Calculated properties

Within PET-OMAD-S (machine-learned potential), MgZn4S3Se2 (R3m) is found to have a formation energy from the elements of -0.85 eV per atom.